DFT results

When BaTi2As2O (space group P4/mmm) is calculated with AM05, the density of states within about 0.4 eV of the Fermi level is 0.596 states/eV per atom.